First-principles data

DFT (r2SCAN) run on LaCuTeS (space group P21/c), at T = 300 K finished: frequency below which phonons contribute 50% of κL in 100 nm grains = 44 cm⁻¹, frequency below which phonons contribute 90% of κL in 100 nm grains = 120 cm⁻¹
r2SCAN+U run on Ba2CrNbO6 (space group P63/mmc), at 300 K finished: frequency below which phonons contribute 50% of κL in 100 nm grains = 68 cm⁻¹, frequency below which phonons contribute 90% of κL in 100 nm grains = 298 cm⁻¹